Computed values

tetragonal CdPbRb$_{2}$Te$_{4}$ in No. 132 by HSE06 => calculated band gap 0.00 eV
orthorhombic SeV in No. 63 by HSE06 => calculated band gap 2.25 eV
Ga3Se2S in P3m1, +1.5% biaxial strain in the (0001) plane by rev-vdW-DF2 => calculated band gap 0.42 eV
CoNi3GeSi3 in R3, +3% biaxial strain in the (0001) plane, other dimensions held by LDA => calculated band gap 0.00 eV
Y2H2BrI3 in P-3m1, P-3m1 order with 20% unlike pairs by LDA => calculated band gap 2.72 eV
tetragonal As$_{7}$Ga$_{8}$Sb in No. 121, on the lattice of In8As7Sb by r2SCAN => calculated band gap 0.00 eV
MgAuAs in P63/mmc, on the lattice of MgAuP by sX-LDA => calculated band gap 0.00 eV
tetragonal Pt$_{5}$SbSc in No. 123 by HSE06 => calculated band gap 0.00 eV
Ta2V2CrRh in Pm by HSE06 => calculated band gap 0.00 eV
MgCN2 in R-3m, -3% uniaxial strain along [0001], other dimensions held by B3LYP => calculated band gap 5.76 eV
orthorhombic B$_{2}$GaP$_{3}$ in No. 44 by PBEsol => calculated band gap 0.35 eV
double perovskite Ba$_{2}$MgO$_{6}$U, +3% biaxial strain in the (111) plane, other dimensions held by r2SCANh => calculated band gap 3.28 eV
rhombohedral Fe$_{3}$N$_{2}$ in No. 167, spins parallel by AM05 => calculated band gap 0.00 eV
Sr2STe in P4/nmm by HSE06 => calculated band gap 2.79 eV
PbMg7S6Se2 in P3m1 by LDA => calculated band gap 1.41 eV
TaPt2Pd in Pmmn, -0.8% biaxial strain in the (001) plane by MS-B86bl => calculated band gap 0.00 eV
orthorhombic LaN$_{2}$OTa in No. 69 by DD-RSH-CAM => calculated band gap 1.48 eV [measured: LaN2OTa (phase not stated): optical gap 2.0 eV (powder, diffuse reflectance onset)]
orthorhombic AsHgPSr$_{2}$ in No. 36 by HSE06 => calculated band gap 0.91 eV
Br₂Cl₂H₂LiRb in #5, uniaxial [010] strain of -1.2% by HSEsol => calculated band gap 5.54 eV
monoclinic S$_{2}$Sc in No. 12 by WC => calculated band gap 1.26 eV
tetragonal Al$_{3}$Ni$_{2}$Ru$_{3}$Ti$_{2}$ in No. 99 by HSE06 => calculated band gap 0.00 eV
orthorhombic MoTaV in No. 74 by HSE06 => calculated band gap 0.00 eV
orthorhombic BaO$_{3}$Si, +2.4% biaxial strain in the (001) plane by HSE06 => calculated band gap 6.26 eV
scheelite F$_{4}$LiLu by DD-r2SCANH => calculated band gap 13.16 eV [measured: band gap 11.0 eV (scheelite)]
monoclinic BiLuO$_{6}$Sr$_{2}$ in No. 12, -1.6% biaxial strain in the (010) plane by r2SCAN => calculated band gap 2.45 eV
orthorhombic AlBiGaN in No. 31 by HSE06 => calculated band gap 0.00 eV
Hf3Co2Cu3 in P-62m by HSE06 => calculated band gap 0.00 eV
tetragonal PtRhV$_{2}$ in No. 123 by HISS => calculated band gap 0.00 eV
rhombohedral Ag$_{2}$O in No. 166, +3.6% biaxial strain in the (0001) plane by SOGGA11 => calculated band gap 0.00 eV [measured: Ag2O (Pn-3m): band gap 1.46 eV (p-type)]
monoclinic Ga$_{2}$GeSiY$_{3}$ in No. 8 by HSE06 => calculated band gap 0.00 eV
tetragonal Al$_{6}$CrMn$_{8}$V in No. 139 by PBEsol+DMFT => calculated band gap 0.00 eV
Al4SnSiTe2 in I-4, +2% biaxial strain in the (001) plane, other dimensions held by SOGGA11-X => calculated band gap 3.14 eV